{"formula": "Pb2SiGeO8", "sg": "Pm", "xc": "LDA", "formation energy referenced to the Pmn21 phases of PbSiO4 and PbGeO4 [meV atom⁻¹]": 2.966}